Computed values

Formula; Space group; Functional; Result
ZnGaAlSe4; I-4; r2SCAN+rVV10; bulk elastic modulus 48 GPa
Sc2B; Cmcm; r²SCAN; "largest site-resolved magnetic moment 0.64 μB; saturation magnetisation μ_0M_s 0.00 T; abs((N_↑ − N_↓)/(N_↑ + N_↓)) at E_F 0.00 %; energetic preference for ferromagnetism over the lowest-lying alternative ordering -7 meV per magnetic atom"
YAgS2; R-3m; r²SCAN; "density ρ 5.05 g/cm^3; decomposition energy (negative if stable) 38 meV per atom"
Cs2KLi2I5; Pnma; r²SCAN; computed band gap 4.36 eV
VW(111) slab; Pm-3m; r²SCAN; surface energy 3.53 J/m^2
Sr2ScO3Cl; C2/m; r2SCAN+rVV10; "elastic shear modulus 51 GPa; Young modulus 127 GPa"
Sc2PtAl; Fm-3m; r²SCAN; computed band gap 0.00 eV
NbC8; P6/mmm; r²SCAN; bulk elastic modulus 218 GPa